Simulation summary

We ran r2SCAN+rVV10 on Co_3 adsorbed on O-for-N substituted TiN(111) (the next N layer fully replaced by O) (unreacted with the surface) (remark: this method missed its lab check; rests on an intact structure that is metastable against reacting with the surface; an idealized termination) and found that its energy of the heaped or upright form less the flat-lying form is -0.04 eV.

We ran rev-vdW-DF2 on a 4-atom Ir cluster on the bare α-Al2O3(0001) surface (unreacted with the surface) (remark: the same calculation in r2SCAN+rVV10 missed its lab check; the flat form isn't level) and found that its energy of the heaped or upright form less the flat-lying form is 0.15 eV.

When 5-atom Sb cluster on a free-standing MoS2 monolayer with 1/16 of the top-layer S atoms removed (unreacted with the surface) is calculated with rev-vdW-DF2 (remark: the same calculation in r2SCAN+rVV10 missed its lab check; only one of the forms has an atom in the vacancy; the flat form isn't level), the energy of the heaped or upright form less the flat-lying form is -2.32 eV.

When 4-atom Cu cluster on Cl-covered Si(100)-(2×1), each dimer atom bearing one Cl (unreacted with the surface) is calculated with rev-vdW-DF2 (remark: the same calculation in r2SCAN+rVV10 missed its lab check; an atom lies within the surface; rests on an intact structure that is metastable against reacting with the surface; the flat form isn't level), the energy of the heaped or upright form less the flat-lying form is -0.15 eV.

We ran DFT-PBEsol on a supported Ru2 cluster on CH3-modified SiO2(101) (α-cristobalite phase, Si-CH3 density 4.9 nm⁻²) (unreacted with the surface) (remark: the same calculation in r2SCAN+rVV10 missed its lab check; may include a change of the surface itself; rests on an intact structure that is metastable against reacting with the surface; its magnetic state differs between methods; the flat form isn't level) and found that its energy of the heaped or upright form less the flat-lying form is 0.06 eV.

When Mg_6/c-TaN(100) (clean surface, distorted cubic substrate) (unreacted with the surface) is calculated with RPBE (remark: the same calculation in r2SCAN+rVV10 missed its lab check; a larger cell may hold a lower, longer shape; the heaped form may be barely stable, or a saddle; a soft, vacancy-free slab, unlike the real crystal), the energy of the heaped or upright form less the flat-lying form is 0.67 eV.